Q: What does rev-vdW-DF2 give for SiCl$_{3}$I adsorbed on the Si-terminated C54-TiSi$_{2}$(111) surface precovered with 8.8 Si atoms/nm² (1.36 nm² cell)?
A: The max. Cl-Si bond length (adsorbate) is 2.05 Å and the Si–I bond length in the adsorbate is 2.44 Å.

Q: What does B2GP-PLYP-D3(BJ)//ωB97X-D3(BJ) give for gaseous Rh(CNMe) (name: (methyl isocyanide)rhodium) (remark: not checked against measurements; an electronic state is unsure)?
A: The vertical detachment energy of the anion is 1.58 eV.

Q: What does ωB97M-V//ωB97X-D3(BJ) give for gaseous NiCl(OH) (name: chloro(hydroxo)nickel) (remark: not checked against measurements)?
A: The vertical ionisation energy (VIE) is 10.99 eV, the adiabatic ionization energy is 10.92 eV, the vertical electron affinity EA_v is 2.02 eV, the adiabatic electron affinity EA_ad is 2.25 eV and the vertical detachment energy of the anion is 2.44 eV.

Q: What does PBEsol on r2SCAN+rVV10 geometries give for a periodic (001) heterostructure of rutile-structured TiO$_{2}$ and ZrO$_{2}$ (2 and 2 cation planes in turn, stress-free, space group I-4, the ideal rutile cell's axes a ≤ b) (remark: this method missed its lab check)?
A: The clamped-ion permittivity ε$_{∞}$,a is 5.97, the ε$_{∞}$ (E ∥ b) is 5.97 and the optical dielectric constant along the c axis is 6.79.

Q: What does optB88-vdW//rev-vdW-DF2 give for the reaction 3/2 MoSi2(s) + MoO2Cl2(g) → 1/2 Mo5Si3(s) + SiO2(s) + 1/2 SiCl4(g) (remark: this method missed its lab check, putting depositions too far uphill)?
A: The electronic energy of reaction is -4.54 eV, the free energy of reaction, ΔG$_{r}$, at 200 °C and a partial pressure of 1 bar for each gas is -3.86 eV, the free energy of reaction, ΔG$_{r}$, at 300 °C and a partial pressure of 1 bar for each gas is -3.73 eV and the free energy of reaction, ΔG$_{r}$, at 400 °C and a partial pressure of 1 bar for each gas is -3.61 eV.

Q: What does RPBE//rev-vdW-DF2 give for WO$_{2}$Br* → WO$_{2}$* + Br* on W(110) (remark: an earlier saddle may be higher)?
A: The activation energy (E$_{a}$) relative to the adsorbed reactant state is 0.59 eV.

Q: What does r2SCAN+rVV10//rev-vdW-DF2 give for the bond-breaking step that turns adsorbed AlHI into adsorbed AlI plus hydrogen adatom on Al/Ni-terminated NiAl(110) (remark: the same calculation in rev-vdW-DF2 missed its lab check)?
A: The activation energy (E$_{a}$) relative to the adsorbed reactant state is 0.06 eV.

Task: estimate the HSE06 result for Bi$_\text{Si}$ in sinoite (disilicon dinitride oxide) (remark: this method missed its lab check on levels).
Answer: zero-phonon energy for electron capture at a centre of charge 0 4.10 eV, d$_{FC}$ (electron capture, initial charge state 0) 1.21 eV, mean phonon energy E$_{ph}$ for capture of an electron by the 0 charge state 79 meV, classical electron capture barrier ΔE$_{b}$ (initial charge 0) 1.74 eV, peak emission energy E$_{em}$ for electron capture at charge 0 (if radiative) 2.90 eV and emission FWHM at 300 K for electron capture in charge state 0 0.76 eV

Task: estimate the r2SCAN result for C on Si's site next to interstitial K in α-quartz SiO2 [P3221] (charge +1, atom: O with 1 C at 1.43 Å, 1 Si at 1.66 Å and 1 K at 2.39 Å, 1.4 Å from the defect).
Answer: ground-state Bader charge of O -1.40 e and O Bader charge variation ΔQ with respect to the perfect lattice 0.22 e

Q: What does ωB97M-V/SMD//B3LYP-D4 give for the second transition state in the aqueous cleavage of the Si-N bond of Si(NH2)2F-NHSiH3 (a cluster model of silicon nitride) by acid hydrolysis with H3O⁺ (4 further explicit waters, etchant at 1 mol/L, associative path; at this point: H transfer)?
A: The Si-N WBO (bond to leaving group) is 0.79, the intrinsic atomic orbital partial charge on the central silicon atom is 1.81 e and the q$_{IAO}$(leaving N) is -1.18 e.

Task: estimate the harmonic transition-state theory on optB88-vdW//rev-vdW-DF2 result for the reaction ring-C6* → chain-C6* on Al-terminated Al3Ta(110) (chain-C6: a chain of bare carbon atoms, ring-C6: a ring of bare carbon atoms) (remark: the same calculation in rev-vdW-DF2 missed its lab check on barriers; the surface itself rearranges).
Answer: decadic logarithm of the forward rate coefficient in s⁻¹ at 200 °C 4.7, decadic logarithm of the forward rate coefficient in s⁻¹ at 300 °C 6.3, decadic logarithm of the forward rate coefficient in s⁻¹ at 400 °C 7.5 and decadic logarithm of the backward rate coefficient in s⁻¹ at 300 °C -1.6

Task: estimate the r2SCAN+rVV10 result for an antiparallel bilayer of MoSe2 on WSe2 midway between AbA BaB and AbA CbC stacking (sites lettered from the bottom, anions in capitals, strained to a common lattice, in an applied vertical field D/ε0, positive upward, atoms held fixed) (remark: not checked against measurements).
Answer: energy relative to AbA BaB stacking at -2 V/nm 23.12 meV per unit cell, energy relative to AbA BaB stacking at -1 V/nm 23.11 meV per unit cell, energy relative to AbA BaB stacking at -0.4 V/nm 23.10 meV per unit cell, energy relative to AbA BaB stacking at 0 V/nm 23.10 meV per unit cell, energy relative to AbA BaB stacking at 0.4 V/nm 23.09 meV per unit cell and energy relative to AbA BaB stacking at 1 V/nm 23.07 meV per unit cell

Q: What does RPBE//r2SCAN+rVV10 give for the removal of one surface atom as SiBr4(g) on Si(111), with one H on each top Si atom, after replacing 5.2 H per nm² by Br (1.15 nm² cell) (remark: not checked against measurements; an upper bound)?
A: The E$_{removal}$ (easiest site found, any ligands from the surface) is 5.06 eV.

Q: What does r2SCAN give for N$_\text{O}$ in tetragonal barium titanate (on the 2c site with 2 Ti neighbours at a mean 1.99 Å) (remark: the perfect host is probably unstable at 0 K; this charge state isn't settled)?
A: The nearest-neighbor N-O distance (charge state +3) is 1.43 Å and the distance of the N atom from the lattice site, charge +3 is 1.41 Å.

Task: estimate the RPBE//r2SCAN+rVV10 result for the etch step *IrBr2 + *Br → IrBr3(g) (the Ir is an adatom, and takes Br from the terrace) on Ir(111) with 3.9×10¹⁴ Br/cm² on its terrace (1.02 nm² cell) (remark: not checked against measurements).
Answer: energy of reaction to the adsorbed products, desorption energy not included 0.03 eV

Task: estimate the r2SCAN on r2SCAN+rVV10 geometries result for a surface Mg atom (bonded to 5 O, and to Cl of the adsorbate; 0.2 Å above the adsorbate-free surface's top heavy atom) beside reacted HCl (split into Cl (on Mg) and H (on O)) on bare MgO(100) (coverage 0.71 per nm²) (remark: other products may be lower).
Answer: Bader charge on Mg in the ground state 1.68 e and QTAIM charge of Mg in the presence of the core hole, including the hole's charge 2.25 e

Q: What does r2SCAN ΔSCF on r2SCAN+rVV10 geometries give for a surface O atom (bonded to H and Al, and to B of the adsorbate; donating 2 H bonds to O; 0.5 Å above the adsorbate-free surface's top heavy atom) beside intact adsorbed BCl3 on hydroxylated α-Al$_{2}$O$_{3}$(0001) surface with 15.3 bridging OH groups per nm² (coverage 0.73 per nm²) (remark: its lab check passed, but had no case like this; a bond of the surface opens)?
A: The binding energy E$_{b}$ of the oxygen 1s level with respect to the vacuum level of the surface without adsorbates (calibrated to one measured line) is 537.00 eV, the O 1s binding energy shift relative to the substrate peak is 2.76 eV, the O 1s initial-state shift vs. the substrate line is 2.29 eV and the final-state relaxation term in BE(O 1s) − BE(substrate O 1s) is 0.47 eV.

Q: What does LAK ΔSCF on r2SCAN geometries give for an In atom (with a share of the trapped electrons; neighbours O at 2.09, 2.10, 2.23 and 2.37 Å; nearest metal In at 2.81 Å; 1.96 Å from the defect) at an O vacancy (charge 0; the missing O was bonded to 2 In and 1 Zn; nearest metals In at 1.7 Å, In at 2.0 Å, Zn at 2.6 Å, Ga at 3.4 Å and Ga at 3.7 Å) in am-InGaZnO$_{4}$ (remark: not checked against measurements; a learned potential made the glass)?
A: The In 3d BE shift vs. mean In BE of the defect-free film is -0.37 eV.

Q: What does HSE06 + Boltzmann transport with a constant mean free path give for nickel digermanide (NiGe$_{2}$) [No. 64] (r2SCAN structure, axes c < b < a) (remark: not checked against measurements)?
A: The transverse orbital magnetoresistance ratio averaged over three axes for field times mean free path of 100 T nm is 2.3 %, the transverse orbital magnetoresistance ratio averaged over three axes for field times mean free path of 1000 T nm is 55 %, the longitudinal orbital MR (three-axis average, field × mean free path = 100 T nm) is 0.89 % and the longitudinal orbital MR (three-axis average, field × mean free path = 1000 T nm) is 16 %.

Task: estimate the r2SCAN result for Zn$_\text{Ti}$ in rutile titanium dioxide [No. 136] (charge 0, atom: Zn with 5 O at 1.97 to 2.04 Å, part of the defect).
Answer: ground-state Bader charge of Zn 1.42 e

Q: What does r2SCAN give for the 12 Zn atoms in In-Ga-Zn oxide (amorphous, 1:4:1 metal atomic ratio) (defect-free, quenched sample 1) (remark: such values missed their lab check; a learned potential made the glass)?
A: The mean absolute ⁶⁷Zn NQCC (C_Q) over all Zn nuclei is 22.9 MHz, the mean abs(C_Q) of ⁶⁷Zn (9 sites, Zn–O CN = 4) is 25.6 MHz and the mean abs(C_Q) of ⁶⁷Zn (3 sites, Zn–O CN = 5) is 14.9 MHz.

Task: estimate the HSE06 result for Fe$_\text{Hf}$ in HZO (HfZrO$_{4}$) [No. 7] (polar orthorhombic phase, Hf and Zr in alternate (001) planes, charge 0, spin 3, about C1 symmetry, nucleus: O with 2 Zr at 2.02 to 2.15 Å and 1 Fe at 2.03 Å, 2.03 Å from the atom with the most spin) (remark: a lower, rearranged state exists).
Answer: smallest-magnitude principal value of the ¹⁷O hyperfine tensor -7.30 MHz, intermediate-magnitude principal value of the ¹⁷O hyperfine tensor -7.79 MHz, oxygen-17 hyperfine interaction tensor eigenvalue farthest from zero -15.4 MHz and core correction A$_{1c}$ to the ¹⁷O Fermi-contact hyperfine coupling 2.79 MHz

Q: What does optB88-vdW//r2SCAN+rVV10 give for the reaction Ta(NtBu)(NMe2)3 → Ta(NtBu)(NMe2)2* + NMe2* (Ta(NtBu)(NMe2)3 = (tert-butylimido)tris(dimethylamido)tantalum) at a full inhibitor layer of (dimethylamino)trimethylsilane (bound by SiMe3(NMe2) → SiC5H14N* + ½ H2; 1.9 per nm²) on bare ruthenium(0001) (1.57 nm² cell) (remark: not checked against measurements; from a constrained structure, not a true saddle; the inhibitors move aside, over an unknown barrier)?
A: The saddle-point energy relative to the isolated reactants is 1.39 eV, the activation barrier from the adsorbed state is 2.05 eV and the transition-state destabilization by the inhibitor (positive if raised), inhibited minus uninhibited surface at their respective best sites is 4.32 eV.

Task: estimate the ωB97M-V//PBE0-D3(BJ) result for the gas-phase reaction Rh(Me-amd)(CO)2 + H2 → RhH(CO)2 + HMe-amd (Me-amd: N,N'-dimethylacetamidinato) (remark: not checked against measurements; the saddle lies below the separated products; a lower saddle may have been missed; oxidative addition wasn't searched).
Answer: ΔH^‡ at 298 K for one step, referenced to isolated reactants 75.4 kJ/mol, G$_{TS}$ − ΣG(separated reactants) at 298 K and 1 bar, one step 113 kJ/mol, G$_{TS}$ − ΣG(separated reactants) at 500 K and 1 bar, one step 138 kJ/mol and G$_{TS}$ − ΣG(separated reactants) at 700 K and 1 bar, one step 164 kJ/mol

Q: What does DD-RSH-CAM give for interstitial Mo in HfO2 [P42/nmc] (remark: this charge state isn't settled)?
A: The nearest-neighbor Mo-O distance (charge state +6) is 1.81 Å, the nearest-neighbor Mo-O distance (charge state +5) is 1.98 Å, the nearest-neighbor Mo-O distance (charge state +3) is 2.09 Å, the nearest-neighbor Mo-O distance (charge state +2) is 2.11 Å, the nearest-neighbor Mo-O distance (charge state +1) is 2.12 Å and the nearest-neighbor Mo-O distance (charge state 0) is 2.09 Å.

Task: estimate the r2SCAN ΔSCF on r2SCAN+rVV10 geometries result for a B atom (bonded to 3 H, and to N of the surface) of intact adsorbed BH3 on β-Si$_{3}$N$_{4}$ (0001) with surface densities of 6.0 nm⁻² for NH$_{2}$ and 6.0 nm⁻² for NH (coverage 0.67 per nm²) (remark: not checked against measurements).
Answer: B 1s binding energy shift relative to B bonded to 3 H in gas-phase BH$_{3}$ -5.83 eV, B 1s BE shift, initial-state part (reference: B bonded to 3 H in gas-phase BH$_{3}$) -3.19 eV and B 1s BE shift due to final-state effects, referenced to B with 3 bonded H neighbors in BH$_{3}$ vapor -2.64 eV

Q: What does r2SCAN give for diffusion of the Si vacancy along the coherent interface of C54 TiSi2(001) with O-terminated α-quartz SiO2(0001) (matched at 1:1 surface cells, rotated by 0.1°, SiO2 strained by -2.9% and -3.4%, with a the shortest axis and c the longest) (remark: this method missed its lab check; an idealized interface)?
A: The migration energy along [110] is 1.51 eV, the activation energy for in-plane migration normal to [110] is 1.25 eV, the lowest activation energy for migration along the boundary minus that in the bulk is 0.86 eV and the migration barrier in the easiest direction minus the bulk's, plus the segregation energy is -1.55 eV.

Task: estimate the r2SCAN result for an O atom (bonded to 3 In and 1 Zn; 3.56 Å from the defect) at interstitial H (charge -1; as a hydroxyl; nearest metals In at 2.6 Å, Zn at 2.7 Å, In at 2.7 Å, In at 2.7 Å and Zn at 2.8 Å) in amorphous oxide of In and Zn in the atomic ratio 2:1 (remark: not checked against measurements; a learned potential made the glass; it may ionize in a larger cell; metals trap two of the electrons, and in HSE06 such forms are almost never as stable as charge +1; without the cell's charged background, about 0.2 eV higher per unit of positive charge; with the core hole its sign may differ).
Answer: O 1s BE shift (initial state only) vs. mean O BE of the defect-free film -0.27 eV and change in the atom's initial-state O 1s binding energy on introducing the defect -0.05 eV

Task: estimate the PBEsol + transition-state theory with r2SCAN vibrations result for Al$_{2}$Ti [No. 65] (stoichiometric crystal, with the a axis shorter than b) (remark: the same calculation in r2SCAN missed its lab check on diffusion in compounds; a lower path may exist).
Answer: activation energy for net-transport (non-tracer) diffusion of Ti along the c axis at 300 °C 4.06 eV, log₁₀(D$_{c}$ / cm² s⁻¹) for net Ti transport at 100 °C (non-tracer) -55.1, log₁₀(D$_{c}$ / cm² s⁻¹) for net Ti transport at 300 °C (non-tracer) -35.9 and log₁₀(D$_{c}$ / cm² s⁻¹) for net Ti transport at 400 °C (non-tracer) -30.6

Task: estimate the HSE06 result for W$_\text{Ge}$ in germanium (Ge) (in its lowest form at each charge) (remark: the spin is unsure; a charge isn't stable at this strain).
Answer: thermodynamic transition level ε(0/-1) relative to the valence band maximum at a hydrostatic volumetric strain of +1.5% 0.722 eV, charge transition level ε(0/-1) relative to the VBM at +2% biaxial strain in the (001) plane, most favorable defect orientation 0.514 eV, thermodynamic transition level (0/-1) relative to the valence band maximum, uniaxial stress along [110] giving -1% strain, energetically preferred orientation 0.641 eV and thermodynamic transition level (0/-1) relative to the valence band maximum, uniaxial stress along [110] giving +1% strain, energetically preferred orientation 0.671 eV

Q: What does r2SCAN-D4/SMD//B3LYP-D4 give for the aqueous cleavage of the In-O bond of In(OH)2(H2O)-OGa(OH)2(H2O) (a cluster model of an oxide of In, Ga, Zn or Sn, such as IGZO or ITO) by HF (3 further explicit waters, etchant at 1 mol/L, a path on which the metal first binds the new group) (remark: this method missed its lab check; the metal has fewer neighbors than in many solids, so may react far more easily than its film; the metal may hold too few waters; ωB97M-V's barriers on metals are below measured ones; forms with a further bridge, which can be much lower, were left out)?
A: The largest free energy barrier at 25 °C measured from the reactants or any preceding minimum is 38.4 kJ/mol and the log10 of the Eyring rate constant per bond (s⁻¹) at 25 °C and 1 M etchant is 6.1.

Q: What does r2SCAN+rVV10 give for HfO$_{2}$ in the tetragonal P42/nmc structure with Gd replacing 3.12% of the cations and F replacing 1.56% of the anions (stress-free, one quasi-random Hf31GdO63F cell) (remark: the cell is held, and may deform if free)?
A: The Born effective charge Z* of Gd (average) is 4.04 e, the Born effective charge Z* of Hf (average) is 5.26 e, the Born effective charge Z* of O (average) is -2.62 e and the Born effective charge Z* of F (average) is -1.61 e.